DFT results

FeCo2Ni (space group P4/mmm)
functional: MACE-MPA-0 (machine-learned potential)
bulk modulus: 175 GPa